In2GaAsSb2 (Imm2), (010) surface, 6.7 Å film | RPBE | electron affinity: 4.2 eV
GaAlN2 (P3m1), (11-20) surface, 4.7 Å film | DFT-LDA | electron affinity: 4.1 eV
ordered Ga0.4Al0.6As(11-20) slab (Cm), 4.0 Å film | GGA-PBEsol | electron affinity: 3.8 eV
SnSSe (Cm), free-standing 2D crystal, 2 layers | DFT-LDA (remark: doubtful) | electron affinity: 5.5 eV